Computed values

isolated neutral Zn–Cd atom pair, state: lowest found, energy reference: free atoms by scalar-relativistic LDA (remark: not checked against measurements; the basis may hold a barely bound electron too tightly) -> interatomic potential at 0.3 Å 8946.9 eV
substitutional C at the O site in an amorphous HfO2 stack between TaN(001) electrodes with 4.8 extra O/nm², N = 8.0×10¹³ cm⁻², 2.0 Å from the electrode's outermost plane at interface 1, site with 2 Hf and 1 Ta bonds by LAK (remark: one site in one model) -> number of electrons transferred from the defect to the electrode (Bader) -0.61, net atomic charge of C from Bader analysis -1.81 e
one In atom on a substrate-free 1H-MoTe2 single layer with an isolated Te vacancy in the upper atomic plane of Te, adsorption from the upper side, relaxed by r²SCAN+rVV10 (remark: this method missed its lab check) -> vertical displacement from the sheet midplane, upward positive 2.10 angstrom
Mo(110) with 3.6 I per nm² on its terrace, etch step *MoI2 + *I → MoI3(g) (the Mo is an adatom, and takes I from the terrace), 1.12 nm² cell by r²SCAN+rVV10 -> Bader charge of the reacting I atom in the activated complex -0.46 e
low quartz (SiO2), complex formed by F replacing O and C replacing Si, global-minimum configuration found for each charge state by DFT-HSE06 (remark: depends on the cell's size; not checked against measurements) -> hydrostatic strain-induced shift in formation energy for charge state q = -1 at ΔV/V = -1.5%, with EF at the valence band maximum -110 meV, hydrostatic strain-induced shift in formation energy for charge state q = -1 at ΔV/V = +1.5%, with EF at the valence band maximum 114 meV, formation energy at -2% (001) biaxial strain relative to the unstrained crystal, charge state -1, Fermi level at the valence band maximum -257 meV, change in defect formation energy at -1% strain under uniaxial stress along [100] for charge state -1, most favorable orientation, Fermi level at the VBM -124 meV, change in defect formation energy at +1% strain under uniaxial stress along [100] for charge state -1, most favorable orientation, Fermi level at the VBM -11 meV
isolated neutral Zr–Os atom pair, state: lowest found, energy reference: free atoms by scalar-relativistic CCSD(T) (remark: not checked against measurements; lacks spin-orbit coupling, which matters here; less sure, as one determinant describes the pair poorly) -> interatomic potential at 1.3 Å 45.11 eV, interatomic potential at 1.4 Å 24.15 eV, interatomic potential at 1.5 Å 11.21 eV
amorphous InZnO_x (In/Zn = 1/3), Zn atom (bonded to 4 O; 3.25 Å from the defect) at an O vacancy holding two H (charge 0; as two H on metals; the missing O was bonded to 1 In and 3 Zn; nearest metals Zn at 2.1 Å, Zn at 2.1 Å, Zn at 2.3 Å, In at 2.3 Å and Zn at 3.2 Å) by LAK on r²SCAN geometries (remark: such values missed their lab check; a learned potential made the glass) -> electric quadrupole interaction constant C_Q(⁶⁷Zn) 17.4 MHz
amorphous HfO2 with 6.7 OH/nm², reaction [C2F3O2]* + HfCp(NMe2)3 → NMe2* + [C2F3O2]Hf(C5H5)(NMe2)2* (HfCp(NMe2)3 = (cyclopentadienyl)tris(dimethylamido)hafnium) at a full inhibitor layer of CF3COOH (bound by CF3COOH + OH* → C2O2F3* + H2O; 4.2 per nm²), 1.19 nm² periodic slab model by HSE06-D3(BJ)//r²SCAN+rVV10 (remark: not checked against measurements; an unconfirmed saddle; one patch of a glass that a learned potential made) -> transition-state level, with the zero of energy at the separated reactants 0.86 eV, Ea from the adsorbed state 1.46 eV
Cl⁻ + SnI2⁺ (rearranged) ion-pair channel of gas-phase SnClI2 under electron impact by B2GP-PLYP-D3(BJ)//ωB97X-D3(BJ) (remark: not checked against measurements) -> Eth (thermochemical, 0 K) 7.16 eV
Zr (space group #194), (0001) I2 intrinsic stacking fault, 2% in-plane biaxial tension (strain) by LDA on r²SCAN geometries (remark: not checked against measurements) -> planar fault energy 200 mJ/m²
Langmuir–Hinshelwood reaction H2O* + I* → HI* + OH* on the Si termination of IrSi(011) (axis convention b < a < c) by RPBE//rev-vdW-DF2 (remark: not checked against measurements) -> reaction energy relative to isolated adsorbed species, without coadsorbate interactions 0.58 eV
melt-quenched amorphous InGaZnO4 (quench rate 270 K/ps), O atom (bonded to 3 Ga; 1.82 Å from the defect) at interstitial H (charge -1; as a hydroxyl; nearest metals Ga at 2.2 Å, Ga at 2.3 Å, Ga at 2.6 Å, Zn at 2.7 Å and Ga at 2.8 Å) by DFT-r2SCAN (remark: not checked against measurements; a learned potential made the glass; metals trap two of the electrons, and in HSE06 such forms are almost never as stable as charge +1; includes a lasting rearrangement of the glass; without the cell's charged background, about 0.2 eV higher per unit of positive charge; with the core hole its sign may differ) -> O 1s binding energy shift without final-state effects, relative to the O average in the defect-free film 0.53 eV, O 1s binding energy shift without final-state effects, relative to the same atom in the absence of the defect 0.65 eV